hydroxylated α-Al2O3(0001) (15.3 bridging OH/nm²), Al atom (in C4H10AlO3; bonded to 2 C and O, and to 2 O of the surface) of the adsorbed product of the step O-AlEt2* + O3 → O-AlEt(CH2CH2-OOOH)* (earlier: AlEt3 monomer binds at O-H and loses Et as C2H6), coverage 0.73 per nm² by HSE06 ΔSCF on r2SCAN+rVV10 geometries (remark: not checked against measurements; the product may have lower forms) → core-level Al 2p3/2 binding-energy shift (relative to Al bonded to 3 C in gaseous AlEt3) -1.72 eV
adsorbate-free Cu (111) facet, Al atom (bonded to C, and to 3 Cu of the surface) of intact adsorbed AlMe, coverage 1.14 per nm² by r2SCAN ΔSCF on r2SCAN+rVV10 geometries (remark: not checked against measurements) → core-level Al 2p3/2 binding-energy shift (relative to Al bonded to C in gaseous AlMe, after adding the adsorbate-free surface's work function) -3.24 eV, initial-state part of the Al 2p3/2 shift (relative to Al bonded to C in gaseous AlMe, after adding the adsorbate-free surface's work function) 0.88 eV, final-state (screening) part of the Al 2p3/2 shift (relative to Al bonded to C in gaseous AlMe, after adding the adsorbate-free surface's work function) -4.12 eV
clean (10-10)-oriented AlN surface, surface Al atom (bonded to 3 N, and to C of the adsorbate; 0.2 Å above the adsorbate-free surface's top heavy atom) beside reacted hexafluorobutadiene (split into 3 × F (on Al) and C4F3 (on Al and N)), coverage 1.08 per nm² by PBEsol ΔSCF on r2SCAN+rVV10 geometries (remark: its lab check passed, but had no case like this; other products may be lower) → core-level Al 2p3/2 binding-energy shift (relative to the substrate's own line) 0.38 eV
amorphous Si3N4 with 4.3 F and 4.3 NH per nm², Al atom (bonded to 3 Cl, and to N of the surface) of intact adsorbed AlCl3, coverage 0.86 per nm² by HSE06 ΔSCF on r2SCAN+rVV10 geometries (remark: not checked against measurements; one small patch, and a learned potential made the glass; the surface is metastable, as it has a lower form) → core-level Al 2p3/2 binding-energy shift (relative to Al bonded to 3 Cl in gaseous AlCl3) -3.08 eV
clean (100)-oriented TiN surface, Al atom (bonded to C and 2 Cl, and to N of the surface) of intact adsorbed AlMeCl2, coverage 0.86 per nm² by PBEsol ΔSCF on r2SCAN+rVV10 geometries (remark: not checked against measurements) → core-level Al 2p3/2 binding-energy shift (relative to Al bonded to C and 2 Cl in gaseous AlMeCl2, after adding the adsorbate-free surface's work function) -4.03 eV
gaseous aluminium tribromide (AlBr3), Al atom (bonded to 3 Br), isolated molecule by all-electron r2SCAN ΔSCF on r2SCAN+rVV10 geometries (remark: its lab check passed, but lacked some of these elements) → core-level Al 2p3/2 binding-energy shift (relative to Al bonded to 3 Cl in gaseous AlCl3) -0.37 eV